{"compound": "appearance of Cl⁺ from gaseous TaCl2Br2 under electron impact (co-products: TaClBr2 + 2 e⁻)", "method": "CCSD(T)//ωB97X-D3(BJ)", "remark": "not checked against measurements; a ground state's spin is unsure", "thermochemical onset at 0 K [eV]": 17.31}
{"compound": "appearance of Br⁺ from gaseous AlHBr2 under electron impact (co-products: AlHBr + 2 e⁻)", "method": "B2GP-PLYP-D3(BJ)//ωB97X-D3(BJ)", "remark": "not checked against measurements", "thermochemical onset at 0 K [eV]": 15.94}
{"compound": "gas-phase ion-pair formation e⁻ + TaCl5(thf) → TaCl5⁻ + THF⁺ + e⁻", "system": "thf: tetrahydrofuran", "method": "r²SCAN-D4//ωB97X-D3(BJ)", "remark": "not checked against measurements", "thermochemical onset at 0 K [eV]": 7.64}
{"compound": "gas-phase electron-impact dissociative ionization e + SiH2Cl → SiHCl⁺ + H + 2e", "method": "ωB97M-V//ωB97X-D3(BJ)", "remark": "not checked against measurements", "thermochemical onset at 0 K [eV]": 11.50}
{"compound": "electron-induced dipolar dissociation of gaseous CH2FCF2 into H⁻ and C2HF3⁺", "system": "parent molecule: 1,1,2-trifluoroethyl radical", "method": "CCSD(T)//ωB97X-D3(BJ)", "remark": "not checked against measurements", "thermochemical onset at 0 K [eV]": 11.16}
{"compound": "electron-induced heterolytic cleavage of an isolated N2H4 molecule into NH2⁺ and NH2⁻ ions", "system": "parent molecule: hydrazine", "method": "B2GP-PLYP-D3(BJ)//ωB97X-D3(BJ)", "remark": "not checked against measurements", "thermochemical onset at 0 K [eV]": 13.06}
{"compound": "the gas-phase dissociative electron attachment e⁻ + Si(NMe2)3(OH) → Si(NMe2)3 + OH⁻", "method": "B2GP-PLYP-D3(BJ)//ωB97X-D3(BJ)", "remark": "not checked against measurements", "thermochemical onset at 0 K [eV]": 3.94}
{"compound": "gas-phase EI fragmentation Au(NH3) + e⁻ → [NH3]⁺ + Au + 2e⁻", "method": "ωB97M-V//ωB97X-D3(BJ)", "remark": "not checked against measurements", "thermochemical onset at 0 K [eV]": 10.58}
{"compound": "the gas-phase dissociative ionization e⁻ + BCl2(OSiH3) → BCl(OSiH3) + Cl⁺ + 2 e⁻", "method": "r²SCAN-D4//ωB97X-D3(BJ)", "remark": "not checked against measurements", "thermochemical onset at 0 K [eV]": 18.03}
{"compound": "gas-phase dissociative ionization e⁻ + Rh(EtCp)(C2H4)2 → Rh(C2H4)2⁺ + EtCp + 2 e⁻", "method": "PBE0-D3(BJ)//ωB97X-D3(BJ)", "remark": "not checked against measurements; a ground state's spin is unsure", "thermochemical onset at 0 K [eV]": 10.23}
{"compound": "gas-phase electron-impact dissociative ionization ScH + e⁻ → H⁺ + Sc + 2e⁻", "method": "ωB97M-V//ωB97X-D3(BJ)", "remark": "not checked against measurements; a ground state's spin is unsure; spin-contaminated", "thermochemical onset at 0 K [eV]": 15.73}
{"compound": "the gas-phase dissociative electron attachment e⁻ + HfCl(NH2)2 → HfCl(NH2)⁻ + NH2", "method": "CCSD(T)//ωB97X-D3(BJ)", "remark": "not checked against measurements", "thermochemical onset at 0 K [eV]": 3.63}
{"compound": "dissociative attachment process e + AlHF2 → F + AlHF⁻ in the gas phase", "method": "PBE0-D3(BJ)//ωB97X-D3(BJ)", "remark": "not checked against measurements", "thermochemical onset at 0 K [eV]": 5.27}
{"compound": "the gas-phase dissociative ionization e⁻ + OsH4 → OsH3 + H⁺ + 2 e⁻", "method": "PBE0-D3(BJ)//ωB97X-D3(BJ)", "remark": "not checked against measurements", "thermochemical onset at 0 K [eV]": 16.52}
{"compound": "the gas-phase dissociative ionization e⁻ + C2F3Cl → CFClCF + F⁺ + 2 e⁻", "system": "parent molecule: chlorotrifluoroethylene", "method": "PBE0-D3(BJ)//ωB97X-D3(BJ)", "thermochemical onset at 0 K [eV]": 22.77}
{"compound": "the gas-phase dissociative electron attachment e⁻ + B2Cl4 → BCl2⁻ + BCl2", "system": "parent molecule: diboron tetrachloride", "method": "PBE0-D3(BJ)//ωB97X-D3(BJ)", "remark": "not checked against measurements", "thermochemical onset at 0 K [eV]": 3.01}
{"compound": "gas-phase dipolar dissociation e⁻ + Au(PF3) → Au⁺ + PF3⁻ + e⁻", "method": "ωB97M-V//ωB97X-D3(BJ)", "remark": "not checked against measurements; unsure, as CCSD(T) disagrees", "thermochemical onset at 0 K [eV]": 9.89}
{"compound": "gas-phase dissociative ionization e⁻ + SiH3(OMe) → SiH2(OMe)⁺ + H + 2 e⁻", "method": "r²SCAN-D4//ωB97X-D3(BJ)", "remark": "not checked against measurements", "thermochemical onset at 0 K [eV]": 10.89}
{"compound": "dissociative electron attachment to gas-phase ZrF2Cl2 yielding F⁻ and ZrFCl2", "method": "r²SCAN-D4//ωB97X-D3(BJ)", "remark": "not checked against measurements", "thermochemical onset at 0 K [eV]": 3.30}
{"compound": "electron-induced dipolar dissociation of gaseous AlH3(NH3) into H⁻ and AlH2(NH3)⁺", "method": "B2GP-PLYP-D3(BJ)//ωB97X-D3(BJ)", "remark": "not checked against measurements", "thermochemical onset at 0 K [eV]": 8.62}
{"compound": "the gas-phase dissociative electron attachment e⁻ + Mo(C2Me2)(CO)4 → Mo(C2Me2)(CO)3⁻ + CO", "system": "C2Me2: 2-butyne", "method": "PBE0-D3(BJ)//ωB97X-D3(BJ)", "remark": "not checked against measurements", "thermochemical onset at 0 K [eV]": -0.01}
{"compound": "OH⁻ formation from SnH(OH)3 by gas-phase DEA with loss of neutral SnH(OH)2", "method": "r²SCAN-D4//ωB97X-D3(BJ)", "remark": "not checked against measurements", "thermochemical onset at 0 K [eV]": 2.10}
{"compound": "gas-phase ion-pair formation e⁻ + Hguan → CH3CHNHC(N(CH3)2)NCH(CH3)2⁺ + CH3⁻ + e⁻", "system": "parent molecule: N,N'-diisopropyl-N'',N''-dimethylguanidine", "method": "PBE0-D3(BJ)//ωB97X-D3(BJ)", "remark": "not checked against measurements", "thermochemical onset at 0 K [eV]": 8.96}
{"compound": "gas-phase electron-impact dissociative ionization e + SiClBr3 → SiClBr2⁺ + Br + 2e", "method": "ωB97M-V//ωB97X-D3(BJ)", "remark": "not checked against measurements", "thermochemical onset at 0 K [eV]": 11.40}
{"compound": "dissociative attachment process e + Cl2O → Cl + ClO⁻ in the gas phase", "method": "PBE0-D3(BJ)//ωB97X-D3(BJ)", "remark": "not checked against measurements", "thermochemical onset at 0 K [eV]": -0.72}
{"compound": "gas-phase dissociative electron attachment e⁻ + Rh(iPr-amd)(CO) → Rh(CO)⁻ + iPr-amd", "system": "iPr-amd: N,N'-diisopropylacetamidinato", "method": "r²SCAN-D4//ωB97X-D3(BJ)", "remark": "not checked against measurements", "thermochemical onset at 0 K [eV]": 1.96}
{"compound": "gas-phase ion-pair formation e⁻ + InH3(py) → InH3⁻ + pyridine⁺ + e⁻", "system": "py: pyridine", "method": "r²SCAN-D4//ωB97X-D3(BJ)", "remark": "not checked against measurements", "thermochemical onset at 0 K [eV]": 9.00}
{"compound": "gas-phase dissociative electron attachment e⁻ + InMe2(vinyl) → InMe2⁻ + C2H3", "method": "B2GP-PLYP-D3(BJ)//ωB97X-D3(BJ)", "remark": "not checked against measurements", "thermochemical onset at 0 K [eV]": 1.83}
{"compound": "loss of neutral AlH on electron ionization of gaseous AlH(OSiH3) to leave a rearranged SiH3O⁺ cation and 2 free electrons", "method": "r²SCAN-D4//ωB97X-D3(BJ)", "remark": "not checked against measurements", "thermochemical onset at 0 K [eV]": 10.85}
{"compound": "appearance of Cl⁺ from gaseous InCl2Br under electron impact (co-products: InClBr + 2 e⁻)", "method": "ωB97M-V//ωB97X-D3(BJ)", "remark": "not checked against measurements", "thermochemical onset at 0 K [eV]": 16.66}
{"compound": "electron-induced dipolar dissociation of gaseous C3F3 into F⁻ and CFCCF⁺", "system": "parent molecule: trifluoropropargyl radical", "method": "ωB97M-V//ωB97X-D3(BJ)", "remark": "not checked against measurements", "thermochemical onset at 0 K [eV]": 10.26}
{"compound": "gas-phase dissociative electron attachment e⁻ + WO2(OH)(OtBu) → WO2(OH) + OtBu⁻", "method": "ωB97M-V//ωB97X-D3(BJ)", "remark": "not checked against measurements", "thermochemical onset at 0 K [eV]": 3.02}